Computed values

Calculations on ZnCuTe₂ in P4/mmm with DFT (PBE) (remark: doubtful: it includes the strain energy of another functional's geometry) yield a formation enthalpy of -0.05 eV per atom.
With PET-OMat-S (machine-learned potential), we obtain for Sc₂Ga₃AlN₆ in P3m1 a formation enthalpy of -0.84 eV per atom.
With DFT (PBEsol), we obtain for Sn₂Ge₅Si₅ in P1 (remark: doubtful: it relaxed to a cell whose proportions differ from the given one's by over 8%) a formation enthalpy of 0.09 eV per atom.
With DFT (LDA), we obtain for Mn₂FePd₃ in Cmmm a formation enthalpy of 0.13 eV per atom.